Simulation summary

When AlIr2W(110) (P4/mmm, no. 123) (6.0 Å thick film) is calculated with HSE06 (remark: doubtful: it includes the strain energy of another functional's geometry), the surface energy is 3.25 J/m2.

When the (100) surface of In2AlAs2Sb (I-4m2) (4.3 Å film) is calculated with PBEsol, the surface energy is 0.48 J/m2.

When Pb4S3Se(100) (Pmmn, no. 59) (4.2 Å thick film) is calculated with WC (remark: doubtful: it includes the strain energy of another functional's geometry), the surface energy is 0.33 J/m2.

When Hg2SeTe(110) (I-42d, no. 122) (9.0 Å thick film) is calculated with r2SCAN, the surface energy is 0.15 J/m2.

When Ag2CaS2(11-20) (P-3m1, no. 164) (4.1 Å thick film) is calculated with LDA+SOC, the surface energy is 0.73 J/m2.

We ran EAM (force field) on TaTi(100) (Cmmm, no. 65) (6.9 Å thick film) and found that its surface energy is 1.66 J/m2.

We ran PET-OMat-S (machine-learned potential) on CrCu3Pd3(0001) (P6_3/m, no. 176) (6.6 Å thick film) (remark: not the ground state) and found that its surface energy is 1.34 J/m2.

When the (001) surface of MoPt6Ni5 (Immm) (17.1 Å film) is calculated with PET-OMat-S (machine-learned potential), the surface energy is 2.03 J/m2.

When the (11-20) surface of BaSrNCl (R3m) (7.9 Å film) is calculated with PET-OMAD-S (machine-learned potential), the surface energy is 0.52 J/m2.

When Ba2MgSn6(10-10) (P-3m1, no. 164) (18.0 Å thick film) is calculated with HISS (remark: doubtful: it includes the strain energy of another functional's geometry), the surface energy is 0.38 J/m2.

We ran r2SCAN+SOC on AgPt4Zn5(101) (P4/mmm, no. 123) (8.4 Å thick film) (remark: doubtful: it includes the strain energy of another functional's geometry) and found that its surface energy is 1.66 J/m2.

When the (100) surface of SrIrBN (P4/nmm) (5.6 Å film) is calculated with PBEsol, the surface energy is 1.69 J/m2.